GGA-PBEsol gives SnAuLa [P6₃mc] a cell volume per atom of 25.2 A^3/atom.